{"compound": "InGaAl₂O₆", "space_group": "R3", "method": "MACE-MPA-0 (machine-learned potential)", "formation energy [eV atom⁻¹]": -2.48}
{"compound": "MnGa₂Al", "space_group": "Fm3̄m", "method": "PET-OMat-S (machine-learned potential)", "remark": "not the ground state", "formation energy [eV atom⁻¹]": 0.18}
{"compound": "GeHf₅N₈", "space_group": "Pm", "method": "PBEsol", "formation energy [eV atom⁻¹]": -1.55}
{"compound": "SiGe", "space_group": "I4̄m2", "method": "PBEsol", "formation energy [eV atom⁻¹]": 0.23}
{"compound": "Cd₃STe₂", "space_group": "P3̄m1", "method": "PBE", "formation energy [eV atom⁻¹]": -0.31}
{"compound": "PtAu", "space_group": "Imma", "method": "PET-OMAD-S (machine-learned potential)", "formation energy [eV atom⁻¹]": 0.06}
{"compound": "BaMnPbBi", "space_group": "Imm2", "method": "PBEsol", "remark": "doubtful: it includes the strain energy of another functional's geometry", "formation energy [eV atom⁻¹]": -0.20}
{"compound": "Fe₂CoPtNi₄", "space_group": "Pmm2", "method": "PBEsol", "formation energy [eV atom⁻¹]": -0.10}